First-principles data

When BO* dissociation to B* and O* on the Al/Sc-terminated Al₃Sc(111) surface is calculated with r²SCAN+rVV10//rev-vdW-DF2 (remark: not checked against measurements; the surface itself rearranges; an adsorbed atom has sunk below the surface), the ΔE of reaction with adsorbates at infinite separation is -1.00 eV.
When the reaction CH3* + H* → CH4(g) (recombinative desorption) at the two atoms of one dimer (Si-CH3 and Si-H) on otherwise hydrogen-terminated Si(001) 2x1 surface (surface cell area 2.36 nm²) is calculated with rev-vdW-DF2//r²SCAN+rVV10 (remark: not checked against measurements), the reaction energy including product desorption is 1.78 eV, the ΔE(ads. products), pre-desorption reaction energy is 1.63 eV and the desorption energy of the gaseous product is 0.16 eV.